Computed values

DFT-r2SCAN gives the neutral As vacancy (site 1 of 2) in In₃As₂Sb in #156 (supercell size: 24 atoms, reference: pure elements) (remark: doubtful: it includes the strain energy of another functional's geometry) an E_f of 2.43 eV.
PET-OMat-S (machine-learned potential) predicts that Ni₂GeSi in #26 has a Voigt–Reuss–Hill shear modulus of 56.18 GPa and a Young's modulus (Voigt–Reuss–Hill average) of 149.6 GPa.